DFT results

- indium gallium aluminum nitride In<sub>3</sub>Ga<sub>2</sub>Al<sub>3</sub>N<sub>8</sub> (No. 156), Si-for-Ga substitution (site 2 of 2), 1/6 substitution: r2SCAN substitution energy -0.22 eV
- Mg-Sc-Cd-Al compound MgSc<sub>4</sub>CdAl<sub>2</sub> (No. 166), Li-for-Mg substitution, 1/4 substitution: PET-MAD-S 1.6 (machine-learned potential) substitution energy 0.04 eV
- Ga3Al3P2As4 (P3m1), Si substituting for Ga (site 1 of 3), 1 in 9: MACE-MPA-0 (machine-learned potential) substitution energy 0.54 eV
- Ga<sub>6</sub>PNAs<sub>3</sub>Sb (No. 1), Si-for-As substitution (site 3 of 3), 1/12 substitution: MACE-MPA-0 (machine-learned potential) substitution energy 0.99 eV
- hexagonal GaS, Ge-for-Ga substitution, -2.25% (0001) epitaxial strain, dopant fraction 1/16: LDA (remark: doubtful: it includes the strain energy of another functional's geometry) substitution energy 1.78 eV
- CrSiTe<sub>3</sub> (No. 148), P-for-Te substitution, 1/18 substitution: LDA (remark: doubtful: it includes the strain energy of another functional's geometry) substitution energy 0.65 eV
- Sb<sub>4</sub>S<sub>3</sub>Se<sub>3</sub> (No. 6), Cl-for-S substitution (site 5 of 6), 1/12 substitution: PBE+D3(BJ) substitution energy 0.00 eV
- Zr<sub>2</sub>CS MAX phase, Hf-for-Zr substitution, 1/16 substitution: r2SCAN substitution energy 0.09 eV